DFT results

At the r²SCAN level, the (10-11) surface of RhPt4 (space group R-3m) (9.5 Å film) shows a surface energy of 2.06 J/m2.
At the HSE level, the (11-20) surface of MgZn4S4Te (space group R3m) (3.9 Å film) shows a surface energy of 0.28 J/m2.
At the PBEsol+SOC level, a (100)-oriented Ni4Co3V surface (space group I4/mmm, tetragonal) (3.4-Å-thick slab) (remark: doubtful) shows a work function of 4.75 eV.
At the r2SCAN+SOC level, a neutral V vacancy (site 1 of 5) in V11Ir (space group C2/m) (24-atom cell) shows a density of states within about 0.4 eV of the Fermi level of 1.239 states/eV per atom.
At the r2SCAN+rVV10 level, V(N)[0] (next to 2 Al, 3 In and 1 Sc) in AlIn3Sc4N8 (space group Pm, monoclinic) (vs. pure elements, 32 atoms/cell) shows a formation energy of 2.76 eV.
According to GGA-PBEsol, IrAl5 (space group I4/mcm) has a density of states within about 0.4 eV of the Fermi level of 0.325 states/eV per atom.
At the GGA-PBEsol level, Cd(Cu) (site 1 of 2) in Cu3Au (space group I4/mmm, tetragonal) (substituted fraction x = 1/24) shows a substitution energy of 0.20 eV.
At the optB88-vdW level, a (100)-oriented TiHf5N5 surface (space group C2/m, monoclinic) (4.7-Å-thick slab) (remark: doubtful: it includes the strain energy of another functional's geometry) shows a surface energy of 3.28 J/m2.
At the r²SCAN level, Pb substituting for Tl (site 1 of 2) in KNaTl2Br4 (space group P2/m) (1 in 8) shows a net spin moment of the cell of 0.999 μB and a largest spin moment on one atom of 0.261 μB.
At the r²SCAN level, a (001)-oriented NiZr2Ge2 surface (space group C2/m, monoclinic) (8.5-Å-thick slab) shows a work function of 3.68 eV.
According to r²SCAN, a (010)-oriented BiSn3In surface (space group P21/m, monoclinic) (8.0-Å-thick slab) (remark: doubtful: the cells may differ in a second way, such as a distortion that only some of them made, so their differences needn't come from the stated change) has a work function of 4.16 eV.
According to r2SCAN+rVV10, a (010)-oriented GaCuZr surface (space group Pnma, orthorhombic) (4.1-Å-thick slab) has a surface energy of 2.00 J/m2.
At the DD-r2SCANH level, VY2PO8 (space group I-4m2, tetragonal) shows a calculated widest gap near the Fermi level of 6.040 eV and a calculated gap between filled and empty levels of 6.040 eV.
At the LDA level, V(Ni)[0] in AgNiMg2 (space group P4/mmm, tetragonal) (supercell size: 32 atoms) shows a density of states within about 0.4 eV of the Fermi level of 0.407 states/eV per atom.
According to r²SCAN, PtNi2IrSc2 (space group C2/m, monoclinic) has a bulk modulus of 188 GPa.
At the PET-OMAD-S+D3(BJ) (machine-learned potential) level, In4SiCS2 (space group I-42m, tetragonal) shows a bulk modulus of 68 GPa.